Computed values

SrPtGaGe2 (space group I-4m2) / DFT-r2SCAN / quadrupole coupling size (Ga): 23.5 MHz / highest NQR line (Ga): 11.7 MHz / field gradient Vzz (Ge): -5.31 ×10²¹ V/m² / field gradient's asymmetry (Ge): 0.75 / quadrupole coupling size (Ge): 25.2 MHz / highest NQR line (Ge): 4.00 MHz
tetragonal Sr2Pd4In3Sb (space group P-4m2) / DFT-r2SCAN / mean Bader basin volume (Sr): 20.0 Å³ / mean Bader basin volume (Pd): 25.0 Å³ / mean Bader basin volume (In): 22.6 Å³ / mean Bader basin volume (Sb): 27.5 Å³